Computed values

LDA gives PtGeSeTe (P4/mmm, no. 123) (remark: doubtful: it includes the strain energy of another functional's geometry) a heat of formation of -0.11 eV/atom.
PET-OMAD-S (machine-learned potential) gives WMoRu₆ (P6̄m2, no. 187) a bulk modulus of 304 GPa.
GGA-PBE predicts that a nanosheet of ZrPtS₄ (uniaxially strained by +1.6% along a shortest lattice vector) has an ionization energy of 6.08 eV.
r²SCAN predicts that La₂NiS₄ (I4/mmm, no. 139) (-3% axial strain in the [001] direction) has a magnetic moment per atom of 0.16 μ_B/atom.